| Formula | Space group | Case | Theory | Remark | Computed largest gap near EF [eV] | Computed highest occupied to lowest unoccupied eigenvalue gap [eV] | net spin magnetisation per cell [μ_B] | Largest on-site spin moment [μ_B] |
|---|---|---|---|---|---|---|---|---|
| Y2Se3 | C2/m | neutral Se vacancy (site 2 of 2), 30-atom cell | DD-RSH-CAM | doubtful: the moment doesn't fit the electron count, so bands are partly filled on this k-mesh | 1.159 | 0.000 | 1.5 | 0.125 |